{"formula": "amorphous SiO₂ surface with F at an areal density of 4.1 atoms/nm²", "case": "surface F atom (bonded to Si, and to Zr of the adsorbate; 0.5 Å below the adsorbate-free surface's top heavy atom) beside intact adsorbed ZrCl4, at a coverage of 0.69/nm²", "xc": "r2SCAN on r2SCAN+rVV10 geometries", "remark": "one small patch, and a learned potential made the glass; the surface is metastable, as it has a lower form", "ground-state Bader charge of F [e]": -0.85, "net Bader charge of the core-ionized fluorine atom, core-hole charge included [e]": -0.03}
{"formula": "additional F atom in a-Ti₃₇Al₂₇C₃₆", "case": "in one cell, at the most stable site, with nearby atoms Al 1.90, Ti 2.14, Ti 2.38 Å away", "xc": "r²SCAN", "remark": "a most stable site has a host atom moved to another place, and a lower one may have been missed; a learned potential made the glass", "Bader charge on F [e]": -0.93, "approximate V̄_F per atom [Å3]": -1.5, "displacement of the most displaced host atom (C) [Å]": 3.39}
{"formula": "pristine NiSi(010) in the Pnma setting with b as the smallest lattice parameter", "case": "F atom (bonded to S; one of 3 alike) of intact adsorbed SF4, at a coverage of 0.89/nm²", "xc": "r2SCAN on r2SCAN+rVV10 geometries", "remark": "the thin slab distorts; the surface is metastable, as it has a lower form; at best metastable, as a reacted form is lower", "ground-state Bader charge of F [e]": -0.65, "net Bader charge of the core-ionized fluorine atom, core-hole charge included [e]": 0.02, "screening electrons gained by the adsorbate with the core hole (Bader count, which overstates charge transfer)": 0.66, "spread of initial-state F 1s binding-energy shifts over like sites (maximum minus minimum) [eV]": 0.42}
{"formula": "clean (111) surface of palladium", "case": "F atom (in F5W; bonded to W; F-W 1.89 Å; one of 4 alike) of the adsorbed product of the step WF6 → WF5* + F*, at a coverage of 0.95/nm²", "xc": "r2SCAN on r2SCAN+rVV10 geometries", "remark": "the product may have lower forms", "ground-state Bader charge of F [e]": -0.62, "net Bader charge of the core-ionized fluorine atom, core-hole charge included [e]": 0.00, "screening electrons gained by the adsorbate with the core hole (Bader count, which overstates charge transfer)": 0.64, "spread of initial-state F 1s binding-energy shifts over like sites (maximum minus minimum) [eV]": 0.08}
{"formula": "bare MgO (100) substrate", "case": "F atom (in C5HF6O2; bonded to C; one of 6 alike) of reacted hexafluoroacetylacetone (enol) (split into C5HF6O2 (on Mg) and H (on O)), at a coverage of 0.71/nm²", "xc": "r2SCAN on r2SCAN+rVV10 geometries", "remark": "other products may be lower", "ground-state Bader charge of F [e]": -0.69, "net Bader charge of the core-ionized fluorine atom, core-hole charge included [e]": 0.04, "screening electrons gained by the adsorbate with the core hole (Bader count, which overstates charge transfer)": 0.11, "spread of initial-state F 1s binding-energy shifts over like sites (maximum minus minimum) [eV]": 0.22}
{"formula": "fluorinated m-HfO₂(001) with 7.6 bridging F/nm²", "case": "F atom (in ClF2; bonded to Cl; F-Cl 1.71 Å) of reacted ClF3 (split into ClF2 (on O) and F (on Hf)), at a coverage of 0.95/nm²", "xc": "r2SCAN on r2SCAN+rVV10 geometries", "remark": "one of several forms of this termination; the surface is metastable, as it has a lower form; other products may be lower", "ground-state Bader charge of F [e]": -0.45, "net Bader charge of the core-ionized fluorine atom, core-hole charge included [e]": 0.10, "screening electrons gained by the adsorbate with the core hole (Bader count, which overstates charge transfer)": 0.39}
{"formula": "hydroxyl-covered hexagonal La₂O₃(0001) bearing 10.0 OH groups per square nanometer", "case": "F atom (bonded to C; one of 6 alike) of intact adsorbed hexafluoroacetylacetone (enol), at a coverage of 0.83/nm²", "xc": "r2SCAN on r2SCAN+rVV10 geometries", "remark": "one of several forms of this termination; the surface is metastable, as it has a lower form; a bond of the surface opens; a little less sure, as it converged slowly", "net Bader charge of the core-ionized fluorine atom, core-hole charge included [e]": 0.07, "screening electrons gained by the adsorbate with the core hole (Bader count, which overstates charge transfer)": 0.11}
{"formula": "Si(100)-(2×1), with one F on each dimer atom", "case": "surface F atom (bonded to Sn of the adsorbate; 0.4 Å above the adsorbate-free surface's top heavy atom) beside reacted Sn(NMe2)4 (split into C6H18FN3Sn (with F from the slab, with no bond to the surface) and C2H6N (on Si)), coverage 0.85 per nm²", "xc": "r2SCAN on r2SCAN+rVV10 geometries", "remark": "other products may be lower", "ground-state Bader charge of F [e]": -0.76, "net Bader charge of the core-ionized fluorine atom, core-hole charge included [e]": -0.04}
{"formula": "bare GaN(10-10)", "case": "F atom (bonded to Ga of the surface; F-surface Ga 1.75 Å) of reacted SF6 (split into F3S (on N), F (on N) and 2 × F (on Ga)), coverage 1.01 per nm²", "xc": "r2SCAN on r2SCAN+rVV10 geometries", "remark": "other products may be lower", "ground-state Bader charge of F [e]": -0.72, "net Bader charge of the core-ionized fluorine atom, core-hole charge included [e]": 0.03, "screening electrons gained by the adsorbate with the core hole (Bader count, which overstates charge transfer)": 0.21}
{"formula": "amorphous InGaZnO₄ with a surface OH density of 6.9 nm⁻²", "case": "F atom (in F4W; bonded to W; accepting an H bond from O; one of 3 alike) of the adsorbed product of the step O-H* + O-WF5* → (O)2WF4* + HF (earlier: WF6 binds at O-H and loses F as HF), at a coverage of 0.86/nm²", "xc": "r2SCAN on r2SCAN+rVV10 geometries", "remark": "one small patch, and a learned potential made the glass; the surface is metastable, as it has a lower form; the product may have lower forms", "ground-state Bader charge of F [e]": -0.67, "net Bader charge of the core-ionized fluorine atom, core-hole charge included [e]": 0.02, "screening electrons gained by the adsorbate with the core hole (Bader count, which overstates charge transfer)": 0.32, "spread of initial-state F 1s binding-energy shifts over like sites (maximum minus minimum) [eV]": 0.35}
{"formula": "cubic C1 Hf1", "sg": "#225", "case": "F at a vacancy trap on the Hf sublattice, F coordinated by 5 Hf and 1 C, host C displaced from the lattice sites", "xc": "r²SCAN", "Bader charge on F [e]": -0.86, "volume of the F atom's Bader basin [Å3]": 11.0}
{"formula": "bare AlN (101̄0) substrate", "case": "F atom (bonded to 2 Al of the surface) of reacted F2 (split into 2 × F (on Al)), at a coverage of 1.08/nm²", "xc": "r2SCAN on r2SCAN+rVV10 geometries", "remark": "other products may be lower", "ground-state Bader charge of F [e]": -0.91, "net Bader charge of the core-ionized fluorine atom, core-hole charge included [e]": -0.09, "screening electrons gained by the adsorbate with the core hole (Bader count, which overstates charge transfer)": 0.16}
{"formula": "Ir(111) with one fcc-bound O atom per four top-layer Ir atoms (2×2 periodicity)", "case": "F atom (bonded to Ta; F-Ta 1.85 Å; one of 2 alike) of intact adsorbed TaF5, at a coverage of 0.98/nm²", "xc": "r2SCAN on r2SCAN+rVV10 geometries", "remark": "a bond of the surface opens", "ground-state Bader charge of F [e]": -0.62, "net Bader charge of the core-ionized fluorine atom, core-hole charge included [e]": 0.05, "screening electrons gained by the adsorbate with the core hole (Bader count, which overstates charge transfer)": 0.49}
{"formula": "hexagonal Ru", "sg": "#194", "case": "F occupying an off-center position inside the Ru vacancy, supercell size: 96 sites", "xc": "r²SCAN", "Bader charge on F [e]": -0.68, "shortest F-Ru interatomic distance [Å]": 2.15, "off-center displacement of F [Å]": 0.73, "nearest-neighbour coordination of fluorine": 3, "trace of the relaxation volume tensor [Å3]": 0.2, "lowest principal component of the defect's elastic dipole [eV]": -1.3}